Computed values

crystal; symmetry; method; incompressibility [GPa]
SnSi2Ge3; P3m1; SevenNet-l3i5 (machine-learned potential); 66
Na2NiCoAs2; P-4m2; PET-OMat-S (machine-learned potential); 43